First-principles data

Co3IrNb4 (space group Pm) by PBEsol+DMFT -> largest persistent d-electron local moment in the paramagnet 0.172 Bohr magnetons, max. d-shell μ_inst 1.739 Bohr magnetons, quasiparticle mass enhancement 1/Z 1.224
(10-10)-oriented AuInY surface (space group P-62m), 6.6 Å thick film by r²SCAN+SOC -> calculated energy gap 0.00 eV